[rev-vdW-DF2] α-cristobalite SiO2(101) surface with 4.9 NH2/nm², band of the C-C stretch of CH3 bonded to C (mixed with the N-C stretch of CH2 bonded to C and N; the lower in wavenumber of 2 such; 2 modes per cell) at the reacting site after the step N-H* + Hf(NEtMe)4 → N-Hf(NEtMe)3* + HNEtMe, slab model with a cell area of 1.6 nm² (remark: such values missed their lab check in r2SCAN+rVV10; one of several forms of this termination; the product may have lower forms): intensity-weighted centroid of the harmonic frequencies = 861 cm-1